First-principles data

Formula, Symmetry, Case, Method, Remark, Result
orthorhombic CuCoNb, Imma, "+1.6% (001) biaxial strain, out-of-plane dimension fixed", DFT (r2SCAN), -, electronic density of states near the Fermi level (within about 0.2 eV) 1.019 states/eV per atom; spin polarization near EF 1.44 %; maximum spin magnetic moment on a single atom 1.524 Bohr magnetons
tetragonal ordered Zn0.4Cd0.6S0.8Te0.2, I-4m2, -, DFT (PBEsol), -, bulk modulus 62 GPa
monoclinic ordered GeS0.125Se0.875, Pm, ε_biax = -1.5% in the (001) plane, HSE06@PBE, -, calculated bandgap energy 0.8 eV
trigonal Ni7IrSi4, P-3m1, -, PET-OMat-S (machine-learned potential), -, lowest optical-branch frequency at the BZ center (negative for an imaginary mode) 65.85 cm^-1
ordered MoSe0.5Te1.5, -, "nanosheet, uniaxial strain of -0.5% parallel to the shortest primitive vector", PET-OMAD-S (machine-learned potential), -, "strain energy per atom 0.202 meV per atom; σ2D (uniaxial, tensile positive) -0.417 N/m"
LaLi, Pm-3m, -, r²SCAN+rVV10, -, formation energy from the elements 0.1 eV/atom
FePtNi6, Cmcm, -, DFT (PBE), doubtful: it includes the strain energy of another functional's geometry, formation energy from the elements -0.1 eV/atom
monoclinic Pt2TaTe6, C2/m, -, r²SCAN+D3(BJ), -, min. Ta–1NN distance 2.768 Å; longest Ta bond length in the first coordination shell 2.809 Å
orthorhombic ordered Ta0.5Nb0.5P, Imm2, "Imm2-ordered, unlike-pair fraction 17%", DFT (r2SCAN), -, average volume per atom 16 Å³/atom
CsCl-type HgLi, -, under uniaxial strain of +0.75% in the [110] direction, DFT (PBEsol), -, ρ 9.799 g/cm3; mean nearest-neighbor separation 2.834 Å; min. Li–1NN distance 2.834 Å; longest Li bond length in the first coordination shell 2.841 Å; average strain perpendicular to the loading direction -0.236 %
trigonal ordered HgS0.5Se0.5, P3m1, under uniaxial strain of +1% in the [0001] direction, DFT (PBEsol), -, strain energy per atom 0.495 meV per atom; σ_uniaxial (tensile > 0) 0.634 GPa
cubic NbSnO3, Pm-3m, -, DFT (PBEsol), -, calculated bandgap energy 0.0 eV